Calculated properties

* tetragonal Bi4Ba2Sb (I4/mmm): r2SCAN+rVV10 barium 5d density of states at the Fermi energy per eV per barium atom 0.32, bismuth 6s density of states at the Fermi energy per eV per bismuth atom 0.040, bismuth 6p density of states at the Fermi energy per eV per bismuth atom 0.63, antimony 5s density of states at the Fermi energy per eV per antimony atom 0.046, antimony 5p density of states at the Fermi energy per eV per antimony atom 0.82
* Y6SeS5 (C2/m): DFT (r2SCAN) yttrium 4d density of states at the Fermi energy per eV per yttrium atom 0.65, selenium 4p density of states at the Fermi energy per eV per selenium atom 0.077, sulfur 3p density of states at the Fermi energy per eV per sulfur atom 0.065
* tetragonal RhTa2B2 (P4/mbm): DFT (r2SCAN) tantalum 5d density of states at the Fermi energy per eV per tantalum atom 0.75, rhodium 4d density of states at the Fermi energy per eV per rhodium atom 0.68, boron 2p density of states at the Fermi energy per eV per boron atom 0.085
* Ta2GaC MAX phase (P63/mmc): DFT (r2SCAN) tantalum 5d density of states at the Fermi energy per eV per tantalum atom 0.63, gallium 4s density of states at the Fermi energy per eV per gallium atom 0.008, gallium 4p density of states at the Fermi energy per eV per gallium atom 0.12, carbon 2p density of states at the Fermi energy per eV per carbon atom 0.065
* tetragonal Rh2CoLaB (P4/mmm): DFT (r2SCAN) lanthanum 5d density of states at the Fermi energy per eV per lanthanum atom 0.083, lanthanum 4f density of states at the Fermi energy per eV per lanthanum atom 0.012, cobalt 3d density of states at the Fermi energy per eV per cobalt atom 0.60, rhodium 4d density of states at the Fermi energy per eV per rhodium atom 0.25, boron 2p density of states at the Fermi energy per eV per boron atom 0.084
* Cu2Zn5Ga12 (C2/m): DFT (r2SCAN) copper 3d density of states at the Fermi energy per eV per copper atom 0.095, zinc 3d density of states at the Fermi energy per eV per zinc atom 0.011, gallium 4s density of states at the Fermi energy per eV per gallium atom 0.083, gallium 4p density of states at the Fermi energy per eV per gallium atom 0.26
* tetragonal RhMoVTi (P4mm): DFT (r2SCAN) titanium 3d density of states at the Fermi energy per eV per titanium atom 0.29, vanadium 3d density of states at the Fermi energy per eV per vanadium atom 0.50, molybdenum 4d density of states at the Fermi energy per eV per molybdenum atom 0.20, rhodium 4d density of states at the Fermi energy per eV per rhodium atom 0.39
* monoclinic ZnRh2Sc2 (C2/c): DFT (r2SCAN) scandium 3d density of states at the Fermi energy per eV per scandium atom 0.58, rhodium 4d density of states at the Fermi energy per eV per rhodium atom 0.34, zinc 3d density of states at the Fermi energy per eV per zinc atom 0.016
* tetragonal IrV7 (I4/mmm): DFT (r2SCAN) vanadium 3d density of states at the Fermi energy per eV per vanadium atom 0.85, iridium 5d density of states at the Fermi energy per eV per iridium atom 0.16
* orthorhombic Al3Au2IrZr2Hf (Amm2): DFT (r2SCAN) hafnium 5d density of states at the Fermi energy per eV per hafnium atom 0.73, zirconium 4d density of states at the Fermi energy per eV per zirconium atom 0.77, iridium 5d density of states at the Fermi energy per eV per iridium atom 0.28, gold 5d density of states at the Fermi energy per eV per gold atom 0.12, aluminum 3p density of states at the Fermi energy per eV per aluminum atom 0.25
* CrV3Se8 (R-3m): r2SCAN+rVV10 chromium 3d density of states at the Fermi energy per eV per chromium atom 0.43, vanadium 3d density of states at the Fermi energy per eV per vanadium atom 1.28, selenium 4p density of states at the Fermi energy per eV per selenium atom 0.28
* monoclinic PdSrSi (P21/c): DFT (r2SCAN) strontium 4d density of states at the Fermi energy per eV per strontium atom 0.22, palladium 4d density of states at the Fermi energy per eV per palladium atom 0.13, silicon 3p density of states at the Fermi energy per eV per silicon atom 0.32
* tetragonal Al2CuNi5 (I4/mmm): DFT (r2SCAN) nickel 3d density of states at the Fermi energy per eV per nickel atom 0.60, copper 3d density of states at the Fermi energy per eV per copper atom 0.10, aluminum 3p density of states at the Fermi energy per eV per aluminum atom 0.14
* orthorhombic In2PdSr3 (Pnma): DFT (r2SCAN) strontium 4d density of states at the Fermi energy per eV per strontium atom 0.52, palladium 4d density of states at the Fermi energy per eV per palladium atom 0.22, indium 5s density of states at the Fermi energy per eV per indium atom 0.024, indium 5p density of states at the Fermi energy per eV per indium atom 1.20
* triclinic Al2Mo2V5 (P-1): DFT (r2SCAN) vanadium 3d density of states at the Fermi energy per eV per vanadium atom 1.04, molybdenum 4d density of states at the Fermi energy per eV per molybdenum atom 0.47, aluminum 3p density of states at the Fermi energy per eV per aluminum atom 0.19
* orthorhombic AlFeMnB2 (Amm2): DFT (r2SCAN) manganese 3d density of states at the Fermi energy per eV per manganese atom 0.46, iron 3d density of states at the Fermi energy per eV per iron atom 0.44, aluminum 3p density of states at the Fermi energy per eV per aluminum atom 0.086, boron 2p density of states at the Fermi energy per eV per boron atom 0.078
* tetragonal BiLa4Sb2 (I-42d): r2SCAN+rVV10 lanthanum 5d density of states at the Fermi energy per eV per lanthanum atom 1.56, lanthanum 4f density of states at the Fermi energy per eV per lanthanum atom 0.12, bismuth 6s density of states at the Fermi energy per eV per bismuth atom 0.008, bismuth 6p density of states at the Fermi energy per eV per bismuth atom 0.15, antimony 5s density of states at the Fermi energy per eV per antimony atom 0.009, antimony 5p density of states at the Fermi energy per eV per antimony atom 0.14
* WCoNiRu (Pmmm): DFT (r2SCAN) tungsten 5d density of states at the Fermi energy per eV per tungsten atom 0.45, cobalt 3d density of states at the Fermi energy per eV per cobalt atom 0.52, nickel 3d density of states at the Fermi energy per eV per nickel atom 0.39, ruthenium 4d density of states at the Fermi energy per eV per ruthenium atom 0.44
* monoclinic PuURb2S4 (P2/m): r2SCAN+rVV10 uranium 6d density of states at the Fermi energy per eV per uranium atom 0.12, uranium 5f density of states at the Fermi energy per eV per uranium atom 0.81, plutonium 6d density of states at the Fermi energy per eV per plutonium atom 0.047, plutonium 5f density of states at the Fermi energy per eV per plutonium atom 1.51, sulfur 3p density of states at the Fermi energy per eV per sulfur atom 0.026
* tetragonal InVRu2 (P4/mmm): DFT (r2SCAN) ruthenium 4d density of states at the Fermi energy per eV per ruthenium atom 0.30, vanadium 3d density of states at the Fermi energy per eV per vanadium atom 1.06, indium 5s density of states at the Fermi energy per eV per indium atom 0.021, indium 5p density of states at the Fermi energy per eV per indium atom 0.095
* orthorhombic In2Pd8Fe (Immm): DFT (r2SCAN) iron 3d density of states at the Fermi energy per eV per iron atom 0.97, palladium 4d density of states at the Fermi energy per eV per palladium atom 0.43, indium 5s density of states at the Fermi energy per eV per indium atom 0.092, indium 5p density of states at the Fermi energy per eV per indium atom 0.36
* orthorhombic FeNbB3 (Cmcm): DFT (r2SCAN) niobium 4d density of states at the Fermi energy per eV per niobium atom 0.45, iron 3d density of states at the Fermi energy per eV per iron atom 0.82, boron 2p density of states at the Fermi energy per eV per boron atom 0.062
* rhombohedral Mn17S18 (R-3m): DFT (r2SCAN) manganese 3d density of states at the Fermi energy per eV per manganese atom 0.34, sulfur 3p density of states at the Fermi energy per eV per sulfur atom 0.45
* tetragonal Sr8As5S (I-4): r2SCAN+rVV10 strontium 4d density of states at the Fermi energy per eV per strontium atom 0.21, arsenic 4s density of states at the Fermi energy per eV per arsenic atom 0.004, arsenic 4p density of states at the Fermi energy per eV per arsenic atom 1.17, sulfur 3p density of states at the Fermi energy per eV per sulfur atom 0.066